Computed values

r2SCAN+rVV10 predicts that a (01-11)-oriented surface of Pt2In3 (P-3m1) has a work function of 4.3 eV.
PBE gives a (001)-oriented surface of BaRh2P2 (I4/mmm) a surface formation energy of 0.6 J/m².
r2SCAN+rVV10 gives CsZr2P3 (P-3m1) a magnetic moment per atom of 0.0 μB per atom.
optB86b-vdW gives defect chalcopyrite HgGa2Se4 (I-4) an E_form of -0.5 eV per atom.
r2SCAN gives GdPt2B2C (I4/mmm) a magnetic moment per atom of 0.0 μB per atom.
r2SCAN predicts that a (001)-oriented surface of UZrSi (P4/nmm) has a work function of 3.2 eV.
r2SCAN gives ScNbO4 (P-42_1m) an average surface energy of the equilibrium crystal shape of 0.96 J/m², a Wulff area ratio A_{hkl}/A_total for the dominant form of 62 %, a Wulff shape flatness of 1, an elongation of the equilibrium crystal shape of 1.68, a sphericity of the Wulff shape of 0.87 and a formation energy ΔEf for a 5 nm crystallite of -3.232 eV per atom.
PBEsol gives WSe2: monolayer WSe2 with 1 Au, 1 F and 2 W added, and 3 Se removed, structure b8e10c a net change in energy since the start of -4.83 eV.
rev-vdW-DF2 predicts that Tl2SrXeS2 (P3m1) has an E_form of -1.0 eV per atom.
B3LYP-D3(BJ) gives GeMe(OMe)2(NHMe), 200 °C an ETS on oxide of -0.13 eV and a reaction energy on the oxide surface of -0.55 eV.
HSE (33% exact exchange) defect energies in mass action gives GaAs with Be impurities at 10^18.95 cm⁻³, grown at 875 °C under conditions corresponding to 0.5 on a scale from anion-poor (0) to anion-rich (1) a log10 hole carrier concentration (cm-3) of 18.95, a log₁₀ of the charge carried by compensating defects in e per cm³ of 13.85 and a thermodynamic supersaturation of -0.541 eV.
PBE predicts that Sc2Ru (I4/mcm) (no spin) has a ρ of 5.29 g/cm³, a cohesive energy Ec of 5.43 eV per atom and an electronic DOS g(EF) of 0.66 per eV per atom.